HSE gives interstitial F at the ScSi(010)/Si(001) interface (1.69×10¹⁴ per cm²) (remark: an idealized interface; the same calculation in r2SCAN failed its lab check) a ΔE_seg (bulk Si → interface) of -2.17 eV, an interface segregation energy with respect to a bulk-like site in ScSi of 0.07 eV and a relative solute energy in bulk ScSi (solute in bulk Si taken as zero) of -2.24 eV. r²SCAN gives antimony occupying Ge or Si lattice sites at the interface of Si0.5Ge0.5 on (001)-oriented silicon (1.69×10¹⁴ per cm²) (remark: the alloy is an ordered stand-in) a ΔE_seg (bulk Si → interface) of 0.01 eV, an interface segregation energy with respect to a bulk-like site in Si0.5Ge0.5 of -0.06 eV and a relative solute energy in bulk Si0.5Ge0.5 (solute in bulk Si taken as zero) of 0.06 eV. HSE gives Be in place of Ge or Si at the interface of Ge on Si(111) (1.95×10¹⁴ per cm²) a ΔE_seg (bulk Si → interface) of -1.23 eV, a ΔE_seg (bulk Ge → interface) of 0.19 eV and a partitioning energy (bulk Ge minus bulk Si) of -1.42 eV. r²SCAN gives Si→B substitution at the Pt2Si(001)/Si(001) junction interface (0.84×10¹⁴ per cm²) (remark: the contact is strongly strained; the reference site may not be converged; an idealized interface; this method failed its lab check) a ΔE_seg (bulk Si → interface) of -0.32 eV and an interface segregation energy with respect to a bulk-like site in Pt2Si of -1.34 eV. HSE predicts that TiSi(010)/Si(110) interface with Sb substituted for Si (1.59×10¹⁴ per cm²) (remark: the contact is strongly strained; an idealized interface; the same calculation in r2SCAN failed its lab check) has a ΔE_seg (bulk Si → interface) of -1.60 eV, an interface segregation energy with respect to a bulk-like site in TiSi of -2.49 eV and a relative solute energy in bulk TiSi (solute in bulk Si taken as zero) of 0.89 eV. r²SCAN gives interfacial W_Ni in NiSi(001)/Si(001) (1.12×10¹⁴ per cm²) (remark: the contact is strongly strained; a lone dopant may differ; an idealized interface; this method failed its lab check) an interface segregation energy with respect to a bulk-like site in NiSi of -1.59 eV. r²SCAN gives Si→In substitution at the NiSi2(001)/Si(001) junction interface (0.84×10¹⁴ per cm²) (remark: an idealized interface; this method failed its lab check) a ΔE_seg (bulk Si → interface) of -0.81 eV, an interface segregation energy with respect to a bulk-like site in NiSi2 of -0.22 eV and an n-SBH shift relative to the undoped interface of 0.00 eV. r²SCAN predicts that W in place of Ti at the interface of C49-TiSi2(131) on Si(111) (1.3×10¹⁴ per cm²) (remark: an idealized interface; this method failed its lab check) has a dopant energy at the interface minus that in bulk C49-TiSi2 of -1.27 eV and an n-SBH shift relative to the undoped interface of -0.03 eV.